Calculated properties

r2SCAN+rVV10 predicts that the short-circuited V/PbZr$_{0.5}$Ti$_{0.5}$O$_3$/V heterostructure (tetragonal P4mm film, all layers (001)-oriented) (16 cation planes thick, ending in (Zr,Ti)O2 below and PbO above, ordered alloy, bcc V strained to fit the film, single domain, polarized toward the top interface, at the interface that the polarization points toward) (remark: not checked against measurements; the electrode is strained by up to 5.3%) has an areal density of contacts from the film's O to the electrode's V of 3.1 per nm², a shortest length of contacts from the film's O to the electrode's V of 1.96 Å, a mean length of contacts from the film's O to the electrode's V of 1.96 Å, an areal density of contacts from the film's Pb to the electrode's V of 18.9 per nm², a shortest length of contacts from the film's Pb to the electrode's V of 2.69 Å and a mean length of contacts from the film's Pb to the electrode's V of 3.05 Å.